ordered MgSe0.125Te0.875 [Fmm2, #42], -1.5% biaxial strain parallel to (100); HSE06; theoretical bandgap 3.2 eV
VCd12 [Im-3]; PBEsol; total magnetic moment per atom 0.2 Bohr magnetons per atom